Task: estimate the DFT (PBEsol) result for Co2GaGe (Fm-3m).
Answer: magnetic moment per atom 0.29 μB per atom

Task: estimate the PBEsol+SOC result for Sr2FeCuO4 (C2/m) (2 + 2 superlattice) (remark: not the ground state).
Answer: magnetic moment per atom 0.37 μB per atom

Q: What does LDA+U give for InNi2Pr (Pmma)?
A: The magnetic moment per atom is 0.52 μB per atom.

Q: What does r²SCAN-L give for Al2Co3Fe (P4/mmm)?
A: The magnetic moment per atom is 0.85 μB per atom.